Simulation summary

DFT (r2SCAN) predicts that a Ga atom (bonded to 4 O; 3.61 Å from the defect) at interstitial H (charge -1; as a hydroxyl; nearest metals Ga at 2.5 Å, In at 2.7 Å, In at 2.9 Å, In at 2.9 Å and Zn at 3.0 Å) in amorphous InGaZnO4 (remark: not checked against measurements; a learned potential made the glass; it may ionize in a larger cell; metals trap two of the electrons, and in HSE06 such forms are almost never as stable as charge +1; includes a lasting rearrangement of the glass; without the cell's charged background, about 0.2 eV higher per unit of positive charge; with the core hole its sign may differ) has an initial-state Ga 1s core-level shift (CLS) from the mean Ga binding energy in the defect-free film of -0.06 eV and a defect-induced initial-state shift in the Ga 1s binding energy of the same atom of -0.13 eV.